Calculated properties

Al₂Ga₂HgMgS₆Se₂ (space group P1)
functional: hybrid DFT (HSE06)
remark: doubtful: it includes the strain energy of another functional's geometry
energy of mixing from HgGaAlS3Se and MgGaAlS3Se in the P1 structure: 0.159 meV/atom